First-principles data

YWN₃ in C2/m, No. 12, (0 1 0) facet, 3.6 Å thin film; r²SCAN+SOC; surface energy 1.2 J/m2
SrSiV₂O₈ in P3̄, No. 147, (101̄0) facet, 9.2 Å thin film; HISS (remark: doubtful: it includes the strain energy of another functional's geometry); surface energy 0.7 J/m2
Ti₂MoAu in P4/mmm, No. 123, (1 1 0) facet, 6.8 Å thin film; HSEsol (remark: doubtful: it includes the strain energy of another functional's geometry); surface energy 2.3 J/m2
WSi in P4/nmm, No. 129, (1 0 1) facet, 11.0 Å thin film; PET-OMat-S (machine-learned potential); surface energy 2.6 J/m2
Sr₅Ga₂ in C2/c, No. 15, (0 0 1) facet, 4.0 Å thin film; LDA (remark: doubtful: it includes the strain energy of another functional's geometry); surface energy 0.7 J/m2
Ti₃Ir₂Ge₃ in P6̄2m, No. 189, (101̄0) facet, 6.1 Å thin film; GGA-PBEsol; surface energy 2.2 J/m2
NaBH₃ in P1̄, No. 2, (1 1 0) facet, 11.2 Å thin film; r²SCAN; surface energy 0.2 J/m2
Ga3BN3P in P3m1, (11-20) surface, 4.8 Å film; HSE06; surface energy 1.6 J/m2
MnCoPtGa in F-43m, (110) surface, 6.3 Å film; HSEsol (remark: doubtful: it includes the strain energy of another functional's geometry); surface energy 1.9 J/m2
MoRu₂Ni₂ in I4mm, No. 107, (1 1 0) facet, 3.7 Å thin film; HISS (remark: doubtful: it includes the strain energy of another functional's geometry); surface energy 2.6 J/m2
Rh3Cu in I4/mmm, (100) surface, 3.7 Å film; HSE03 (remark: doubtful: it includes the strain energy of another functional's geometry); surface energy 2.2 J/m2
Ni₄ZnO₅ in Immm, No. 71, (0 0 1) facet, 7.3 Å thin film; HSE06 (remark: not the ground state; doubtful: it includes the strain energy of another functional's geometry); surface energy 2.0 J/m2
Y₂ScIn₃Se₆ in C2/m, No. 12, (0 1 0) facet, 18.0 Å thin film; r²SCAN; surface energy 0.7 J/m2
Zr₃RuRh₂ in P3̄m1, No. 164, (101̄0) facet, 11.9 Å thin film; LDA (remark: doubtful: it includes the strain energy of another functional's geometry); surface energy 2.0 J/m2
Ag₄Al₅ in P1̄, No. 2, (0 1 0) facet, 8.5 Å thin film; GGA-PBEsol; surface energy 1.0 J/m2
SrPdAs in P6₃/mmc, No. 194, (112̄0) facet, 8.5 Å thin film; r²SCAN (remark: doubtful: it includes the strain energy of another functional's geometry); surface energy 1.0 J/m2
SrZnO₂ in R3̄m, No. 166, (112̄0) facet, 7.6 Å thin film; vdW-DF-cx; surface energy 0.8 J/m2
Nb₂WMoC₄ in P3m1, No. 156, (112̄0) facet, 4.4 Å thin film; HISS (remark: doubtful: it includes the strain energy of another functional's geometry); surface energy 3.4 J/m2
TaNbMoCr in F4̄3m, No. 216, (1 1 0) facet, 8.9 Å thin film; GGA-PBEsol; surface energy 2.9 J/m2
MgIrRhAl in F4̄3m, No. 216, (1 1 0) facet, 4.3 Å thin film; PET-OMat-S (machine-learned potential); surface energy 1.7 J/m2
TiNbMo2N4 in P-6m2, (11-20) surface, 7.1 Å film; r²SCAN; surface energy 2.7 J/m2
Co5InAl4 in P4/mmm, (110) surface, 4.0 Å film; PBEsol+SOC; surface energy 2.2 J/m2
Ta₂Ir₂AlSb in I4̄2d, No. 122, (1 1 0) facet, 4.3 Å thin film; GGA-PBEsol; surface energy 2.2 J/m2
Pb₃Sn₂SeTe₄ in I4/mmm, No. 139, (1 0 0) facet, 6.7 Å thin film; MACE-MPA-0 (machine-learned potential); surface energy 0.3 J/m2
Mo₃Co₃Al₂ in R32, No. 155, (101̄0) facet, 10.0 Å thin film; r²SCAN; surface energy 2.4 J/m2
ordered Sr₀.₅Ca₁.₅Zn in P4/mmm, No. 123, (1 1 0) facet, 10.5 Å thin film; HSE06 (remark: doubtful: it includes the strain energy of another functional's geometry); surface energy 0.5 J/m2
MoIr₂ in I4₁/amd, No. 141, (0 0 1) facet, 17.3 Å thin film; GGA-PBEsol; surface energy 3.7 J/m2
VMn2Zn in P4/mmm, (110) surface, 4.1 Å film; r²SCAN (remark: doubtful); surface energy 1.7 J/m2
InAs in P42/mnm, (001) surface, 6.5 Å film; r²SCAN; surface energy 0.6 J/m2; vs observed: InAs (F-43m): surface energy = 0.43 J/m² (single crystal, (110) face, indentation)
ordered BaS₀.₂₅Se₀.₇₅ in R3̄m, No. 166, (112̄0) facet, 6.9 Å thin film; r²SCAN+D4; surface energy 0.8 J/m2
Zn₂SnGeAs₄ in I4̄, No. 82, (1 0 0) facet, 5.7 Å thin film; HSEsol (remark: doubtful: it includes the strain energy of another functional's geometry); surface energy 0.8 J/m2
AgCu₂AuSn₂ in Cmcm, No. 63, (0 1 0) facet, 18.9 Å thin film; r²SCAN+SOC (remark: doubtful: it includes the strain energy of another functional's geometry); surface energy 0.7 J/m2